Computed values

Crystal, System, Functional, Remark, Result
Si(001)-(2×1) surface terminated with hydrogen except at the reaction site, "band of the Si-H stretch of SiH bonded to Cl and two Si (one mode per cell) at the reacting site before the step Cl* + H* → HCl(g) (with both atoms from the first of two neighbouring top atoms that aren't dimerised (SiH-Cl and GeH-H); each site atom also has an outer H), in-plane cell area of 2.4 nm²", DFT-PBEsol, "not checked against measurements; rough, from few k-points", "infrared intensity per cell, sum of the two in-plane polarizations 280 km/mol"
amorphous SiO2 with 4.1 OH per nm², "band of the symmetric Si-O stretch of OH bonded to Si (mixed with the Si-O stretch of OH bonded to Si; motion of the slab's own bonds; one mode per cell), 1.5 nm² cell", HSE06-D3(BJ), "not checked against measurements; one small patch, and a learned potential made the glass", surface-normal component of the infrared intensity per cell 27 km/mol